Formula & Space group & System & Theory & Remark & Result & experiment \\
\hline
MoZnInF6 & P312 & (11-20) surface, 11.0 Å film & N12 & doubtful: it includes the strain energy of another functional's geometry & surface formation energy 0.41 J m⁻² & - \\
iron & Fm-3m, no. 225 & - & PBEsol & doubtful & a-axis length 3.405 Å; density ρ 9.396 g/cm^3; mean nearest-neighbour distance 2.408 Å; average distance from Fe to its 12 nearest neighbors 2.408 Å & a = 3.591 Å (γ, fcc, 295 K); Fe (α bcc, Im-3m): density 7.9 g/cm³ \\
PdSr2 & I4/mcm, no. 140 & - & SCAN+rVV10 & - & mean density of states in a window of roughly ±0.2 eV centred on E_F 0.476 states/eV per atom & - \\
Nb2ZrN3 & R32, no. 155 & neutral Nb vacancy (site 1 of 2), 48-site supercell, all Δμ = 0 relative to the elemental phases & PBEsol & - & formation energy 3.50 eV & - \\
L12 InPt3 & - & Cd replacing Pt, 1/24 substitution & PBEsol & - & ΔE_sub -0.12 eV & - \\
CdCsCl2Br & P4/mmm, no. 123 & neutral Br vacancy, 40 atoms per supercell & r2SCAN & - & calculated widest DOS gap near the Fermi level E_F 1.989 eV; calculated energy gap between occupied and unoccupied states 0.000 eV & - \\
Ga2InTi5 & I4/mcm, no. 140 & - & PBEsol & - & mean density of states in a window of roughly ±0.4 eV centred on E_F 1.271 states/eV per atom & - \\
HgCd4STe4 & R3m, no. 160 & - & r2SCAN & - & reciprocal of the direction-averaged inverse hole effective mass 0.140 m0 & - \\
Bi2MgBa2 & Cmc21, no. 36 & - & PBEsol & - & S-wave velocity of the polycrystalline material 1.603 km/s; Θ_D (elastic) 156.6 K & - \\
ordered PtS0.75Se1.25 & Cm, no. 8 & ultrathin sheet, thickness 1 layer & r²SCAN+D3(BJ) & - & ΔH_f -0.36 eV per atom & - \\
BiPt12Mg3 & P4/mmm, no. 123 & Ag replacing Pt (site 3 of 5), 1/24 substitution & r²SCAN+rVV10 & doubtful: it includes the strain energy of another functional's geometry & ΔE_sub 0.60 eV & - \\
zirconium monogermanide (010) & Cmcm, no. 63 & 20.1 Å thick layer & HSE06 & doubtful: it includes the strain energy of another functional's geometry & surface formation energy 1.56 J m⁻² & - \\
Mo2VZr3Ge4 & Amm2, no. 38 & - & PBEsol & - & bulk modulus B 170 GPa & - \\
ZnAg2F5 & Cmcm, no. 63 & - & MS-B86bl & doubtful: it includes the strain energy of another functional's geometry & ΔH_f -1.30 eV per atom & - \\
PtNaCsAs2 & C2/c, no. 15 & neutral Na vacancy, 30-site supercell, all Δμ = 0 relative to the elemental phases & r2SCAN & - & formation energy 1.43 eV & - \\
V4Ru4Ir5 & I4/m & - & HSE06 & doubtful: it includes the strain energy of another functional's geometry & ΔH_f -0.39 eV per atom & - \\
Al3Co3Ti2 & P4mm, no. 99 & neutral Al vacancy (12-fold site), 32 atoms per supercell & HISS & - & mean density of states in a window of roughly ±0.4 eV centred on E_F 0.381 states/eV per atom & - \\
InYI6 & - & neutral I vacancy in a sheet, 32 atoms per supercell & HSE12s & - & electron affinity 4.67 eV & - \\
pseudobrookite-type TiSc2O5 (001) & - & 10.0 Å thick layer & r2SCAN & - & electron affinity 3.78 eV & - \\
Sn3Pd3Mg2 (10-11) & P63/mcm, no. 193 & 10.9 Å thick layer & BLYP & - & electron work function 3.65 eV & - \\
TiAg2MgS4 & I-4, no. 82 & - & r2SCAN & - & bulk modulus B 61 GPa & - \\
ZnAgMg2Ba (100) & I4mm, no. 107 & 4.6 Å thick layer & HISS & doubtful: it includes the strain energy of another functional's geometry & surface formation energy 0.64 J m⁻² & - \\
Ba2Y2O5 & C2/m & (010) surface, 8.5 Å film & r²SCAN+SOC & - & surface formation energy 0.82 J m⁻² & - \\
CaO4Cl2 & - & neutral O vacancy in a sheet, 28-atom cell & optB88-vdW & doubtful & ionization potential 4.98 eV & - \\